DFT results

r2SCAN gives the (110) surface of CaV2O6 (space group C2/m) (10.4 Å film) (remark: doubtful: it includes the strain energy of another functional's geometry) a surface energy of 0.6 J/m2.
PBE predicts that C4 Hf1 Nb2 V1 (space group R3m) has a volume of 11 Å³/atom.